Simulation summary

- 4H-SiC [P63mc], vanadium (V, which isn't a vacancy) on Si's site next to interstitial H, 4H polytype, charge -1, spin 1/2, on the hexagonal site of Si, about Cs symmetry, nucleus: Si with 4 C at 1.84 to 1.89 Å, 3.13 Å from the atom with the most spin, mean of 2 alike: HSE06 hybrid DFT (remark: a mean over unlike nuclei or directions; the isotropic part lacks core polarization) ²⁹Si principal hyperfine coupling constant (smallest in magnitude) -17.3 MHz, median-magnitude eigenvalue of A(²⁹Si) -17.9 MHz, ²⁹Si HF tensor principal value A$_{ii}$ (largest in magnitude) -21.5 MHz